Calculated properties

1. fluorinated monoclinic HfO2(-111), with 18.3 F per nm², recoil ejection of HfF5 from the surface, kick along the outward normal to the group HfF5 as a whole with ligands that it shared with its neighbours, which has 3 Hf-O and 7 F-Hf bonds to the surface and whose Hf lies 1.78 Å below the highest atom, 1.31 nm² cell at 0 K, one trajectory after a recoil of 11.4 eV, the departing fragment being the kicked atoms with any ligands that hung on them, less any that have broken away: r2SCAN molecular dynamics (remark: may be off, as the trajectory didn't conserve energy well) force pulling the departing fragment back at t = 312.92 fs -0.14 eV/Å, force pulling the departing fragment back at t = 399.1 fs -0.14 eV/Å, force pulling the departing fragment back at t = 477.1 fs 0.08 eV/Å, force pulling the departing fragment back at t = 558.1 fs -0.03 eV/Å